DFT results

cubic Zn3CdTe4 (Pm-3m, #221) by r2SCAN meta-GGA => density 6.853 g/cm^3, ⟨dNN⟩ 2.916 angstrom, a-axis length 5.833 angstrom, Cd–neighbour distance averaged over the 6 closest atoms 2.916 angstrom, Zn–neighbour distance averaged over the 6 closest atoms 2.916 angstrom
cubic Te3Se5 (Pm-3m, #221) by GGA-PBEsol => density 6.416 g/cm^3, ⟨dNN⟩ 2.930 angstrom, a-axis length 5.860 angstrom, Te–neighbour distance averaged over the 6 closest atoms 2.930 angstrom, Se–neighbour distance averaged over the 6 closest atoms 2.930 angstrom